| compound | symmetry | case | theory | result |
|---|---|---|---|---|
| intermetallic BaPt₂Al | Pmmn | (100) surface plane | the study of adsorption in the RPA (on RPBE's orbitals and structures) | RPA energy of atop CO relative to its most stable non-atop site 0.08 eV; RPA energy of H at the top site relative to its most stable non-top site 0.02 eV |
| L12 Ir₃Sc | - | (111) surface plane | the study of adsorption in the RPA (on RPBE's orbitals and structures) | RPA energy of atop CO relative to its most stable non-atop site 0.13 eV |
| 2H-elemental silver | - | (0001) surface plane | the study of adsorption in the RPA (on RPBE's orbitals and structures) | RPA energy of atop CO relative to its most stable non-atop site -0.23 eV |
| intermetallic TiRh₂Cu | P4/mmm | (111) surface plane | the study of adsorption in the RPA (on RPBE's orbitals and structures) | RPA energy of atop CO relative to its most stable non-atop site 0.09 eV |